Simulation summary

r2SCAN predicts that tetragonal AlBaFO4Sr2 in I4/mcm, no. 140 has a heat of formation of -3.4 eV/atom.

r2SCAN gives monoclinic Ga8Ni3Y3 in Cm, no. 8 a heat of formation of -0.6 eV/atom.

r2SCAN gives rhombohedral AlSbTeZn in R3m, no. 160 a heat of formation of -0.4 eV/atom.

r2SCAN gives orthorhombic ordered Ga0.2Al0.8Sb in Imm2, no. 44 a heat of formation of -0.3 eV/atom.

In experiments on Nb2C (phase not stated), the formation enthalpy is -45.4 kcal/mol, or -0.656 eV/atom (298 K). r2SCAN predicts that orthorhombic niobium subcarbide (Nb2C) in Pbcn, no. 60 has a heat of formation of -0.6 eV/atom.

r2SCAN predicts that monoclinic Ge2NiPt in P2_1/m, no. 11 has a heat of formation of -0.4 eV/atom.

r2SCAN predicts that orthorhombic Au5BiRb12 in Immm, no. 71 has a heat of formation of -0.3 eV/atom.

r2SCAN gives tetragonal MnReRh6 in P4/mmm, no. 123 a heat of formation of -0.2 eV/atom.

r2SCAN predicts that tetragonal distrontium rhodate (Sr2RhO4) in I4/mmm, no. 139 has a heat of formation of -2.2 eV/atom.

r2SCAN+rVV10 predicts that cubic Ag3Te4Zr in P-43m, no. 215 has a heat of formation of -0.4 eV/atom.

r2SCAN predicts that Ti2In in P-3m1 has a heat of formation of -0.2 eV/atom.

r2SCAN+rVV10 gives TaTe4 in P4/mcc a heat of formation of -0.3 eV/atom.

r2SCAN predicts that Y3GaO in Cmcm has a heat of formation of -1.6 eV/atom.

r2SCAN gives tetragonal OSeZn2 in I-42d, no. 122 a heat of formation of -1.1 eV/atom.

r2SCAN predicts that ScFe6Sn6 in P6/mmm has a heat of formation of -0.1 eV/atom.

r2SCAN+rVV10 gives scheelite-type CaF4Zn a heat of formation of -3.4 eV/atom.